Computed values

wurtzite BeO in P63mc, B on O's site, with the pure elements as reservoirs | rev-vdW-DF2 with HSE06 band edges (remark: not checked against measurements) | defect formation energy at mid-gap: 12.32 eV | energetically most favorable charge state, Fermi level halfway between VBM and CBM: 0.00 e
Cl in the asymmetric 52.2° Σ75 (3 -4 0)/(2 -11 10) boundary of a bcc Mo bicrystal, lowest-energy solute arrangement identified, 2.69 per nm² | DFT (r2SCAN) (remark: the solute changed the boundary's structure) | d_min(Cl-Mo): 2.40 angstrom | ⟨q_Bader⟩ of solute Cl: -0.73 e | average Voronoi volume of the Cl solute atoms: 17.5 Å³
an isolated pair of neutral Li and Na atoms, lowest electronic state found, spin-unrestricted | scalar-relativistic LDA (remark: unlike r2SCAN's) | net number of unpaired electrons at 0.07 Å: 0.00 | net number of unpaired electrons at 0.2 Å: 0.00 | net number of unpaired electrons at 0.25 Å: 0.00 | net number of unpaired electrons at 0.4 Å: 0.00
4H-carborundum, Cr(Si) defect, 4H polytype, charge -1, spin 3/2, on the quasi-cubic site of Si, about Cs symmetry, nucleus: Cr with 4 C at 2.00 to 2.03 Å, part of the defect and with the most spin | r2SCAN on HSE06 geometries | Voronoi spin population of the atom: 2.706 electrons